- a 4-atom Re cluster on α-cristobalite SiO2(101) with 2.4 OSiMe3 and 2.4 OH per nm²: r²SCAN+rVV10 (remark: this method missed its lab check; reactions weren't searched for, so a lower one may exist) energy of the configuration with broken surface bonds relative to the lowest-energy intact one -4.94 eV
- a 6-atom Mg cluster on Ru(0001), with a quarter layer of O in hcp hollows (2×2): r²SCAN+rVV10 (remark: the slab's magnetism may be an artefact; this method missed its lab check; reactions weren't searched for, so a lower one may exist) energy of the configuration with broken surface bonds relative to the lowest-energy intact one -5.37 eV